Calculated properties

r2SCAN+rVV10 gives ScPt2Si(132) surface (space group Cmcm) a work function of 4.16 eV.
r²SCAN predicts that HoMn2(0001) surface (space group P6_3/mmc) has a work function of 2.91 eV.
r²SCAN gives Zr3SnC(130) surface (space group Cmcm) a work function of 3.84 eV.
r²SCAN gives the (30-32) surface of HfCoGa (space group P-62m) a work function of 4.18 eV.
r2SCAN+rVV10 predicts that KNb5Te8(20-1) surface (space group C2/m) has a work function of 3.21 eV.
r²SCAN predicts that Sc6S5(131) surface (space group C2/m) has a work function of 2.81 eV.
r²SCAN predicts that Y5NiS4(101) surface (space group C2/m) (no spin) has a work function of 2.84 eV.
r2SCAN+rVV10 predicts that D023-ZrGa3(112) surface has a work function of 4.27 eV.